Simulation summary

Pd2Fe2Co3 (R3m, no. 160); GGA-PBEsol; magnetization M 1.57 μB per atom
MgAgAs-type ErNiSb, +1% biaxial strain in the (110) plane; GGA-PBEsol; magnetization M 0.95 μB per atom
Mn4P3 (C2/m), at 12 GPa; GGA-PBEsol (remark: doubtful: the cells may be in different spin or electronic states, so their differences needn't come from the stated change); magnetization M 0.39 μB per atom
TlNiAlF6 (P312, no. 149); mTASK; magnetization M 0.22 μB per atom
Sc2Mn4SiGeC2 (Amm2, no. 38), +2.25% shear strain between [100] and [001]; r²SCAN; magnetization M 0.70 μB per atom
Cr3Au5 (Cmmm, no. 65), at 6 GPa; SOGGA (remark: not the ground state); magnetization M 1.51 μB per atom
NaMnO2 (P-1, no. 2); PBEsol+SOC; magnetization M 0.00 μB per atom
Ca2LuRuO6 (C2/m, no. 12); vdW-DF-C09; magnetization M 0.27 μB per atom